Calculated properties

- KF in Pm-3m, Br substituting for F, 1 in 16: SevenNet-0 (machine-learned potential) substitutional energy 2.40 eV